{"compound": "hexagonal Ir3Ca5S12", "space_group": "P-62m", "system": "-0.8% strain applied along the [1-100] axis", "method": "DFT-PBEsol", "volume [Å³ per atom]": 19.4}